Calculated properties

Crystal  Symmetry  Case  Theory  Remark  Result
a-InGaO (In:Ga = 1:1)  -  nearest metal to an H on metal at interstitial H (charge -1)  r2SCAN  such values missed their lab check; a learned potential made the glass; some sites include a lasting rearrangement of the glass; most sites probably have a lower form  size of the quadrupole coupling C_Q of ⁷¹Ga (mean over 20 sites where that is Ga) 19.2 MHz; size of the quadrupole coupling C_Q of ⁷¹Ga (lowest of 20 sites where that is Ga) 9.4 MHz; size of the quadrupole coupling C_Q of ⁷¹Ga (highest of 20 sites where that is Ga) 30.1 MHz; scatter (1σ) of the size of the quadrupole coupling C_Q of ⁷¹Ga (over 20 sites where that is Ga) 6.6 MHz; size of the quadrupole coupling C_Q of ⁷¹Ga (mean over the 7 sites where it's bonded to 3 O and 1 H) 22.4 MHz; size of the quadrupole coupling C_Q of ⁷¹Ga (mean over the 12 sites where it's bonded to 4 O and 1 H) 17.4 MHz
the gas-phase reaction HfCl4 + Si(OH)(OSiH3)3 → Hf(OH)Cl3 + SiCl(OSiH3)3  -  second reactant: a molecular model of a lone silanol; surface modeled: silica  ωB97X-D3(BJ)  -  reaction entropy at 298 K and 1 bar 10.5 J/(mol K)
wurtzite AlN  P63mc  Ti on Al's site next to interstitial H, charge -1, spin 1/2, about Cs symmetry, nucleus: Al with 4 N at 1.83 to 1.91 Å, 3.17 Å from the atom with the most spin, mean of 2 alike  HSE06  the isotropic part lacks core polarization  principal ²⁷Al hyperfine value (smallest in size) 21.6 MHz; principal ²⁷Al hyperfine value (middle in size) 22.0 MHz; principal ²⁷Al hyperfine value (largest in size) 26.1 MHz
Mo/o-ZrO2/Mo stack in short circuit ((001)-oriented Pca2_1 film, (110)-oriented metal)  -  8-cation-layer film, bcc-Mo strained to the film lattice, abrupt monodomain model, polarization referenced to the cubic fluorite phase  PBEsol on r2SCAN+rVV10 geometries  the same calculation in r2SCAN+rVV10 missed its lab check; includes any change in the interface's bonding  change in the electron barrier on polarization switching (pointing away from the electrode minus toward it) 0.02 eV
transition state of the gas-phase protolysis MoHCp(CO)3 + N2H4 → Mo(NH2NH)Cp(CO)3 + H2  -  on the singlet surface  ωB97X-D3(BJ)  -  magnitude of the imaginary frequency 829 cm-1; Mo-H distance (additional bond between the two reactants) 1.86 Å; Mo-H Mayer bond order (additional bond between the two reactants) 0.24; total Hirshfeld charge on the first reactant's atoms 0.04 e
4H-SiC  P63mc  vacancy of C next to a vacancy of Si, in its lowest form at each charge  HSE06  the spin is unsure; not checked against measurements  change in formation energy at a hydrostatic volume change of -1.5% (charge +1, Fermi level at the valence band top) 0 meV; change in formation energy at a hydrostatic volume change of +1.5% (charge +1, Fermi level at the valence band top) -21 meV; change in formation energy at -2% biaxial strain in the (001) plane (charge +1, Fermi level at the valence band top) -245 meV; change in formation energy at +2% biaxial strain in the (001) plane (charge +1, Fermi level at the valence band top) 78 meV; change in formation energy at -1% strain under uniaxial stress along [100] in the most favourable orientation (charge +1, Fermi level at the valence band top) 7 meV; change in formation energy at +1% strain under uniaxial stress along [100] in the most favourable orientation (charge +1, Fermi level at the valence band top) 29 meV
gaseous SiH2FBr  -  name: bromofluorosilane  G0W0@ωB97X-D3(BJ)//ωB97X-D3(BJ)  -  binding energy of occupied level 7 (counted from the highest, with levels of like energy grouped) 19.4 eV
B substituting for the C atom at a dangling-bond site (three Si back bonds) near the interface between SiO2 and the polar faces of 4H-SiC  -  depth 1.0 Å in the 4H-SiC, SiO2 on C-face (000-1), interface 2  r2SCAN  one site in one model; shallow levels aren't counted  stable charge with the Fermi level at the VBM of 4H-SiC 1 e; stable charge with the Fermi level at the CBM of 4H-SiC -1 e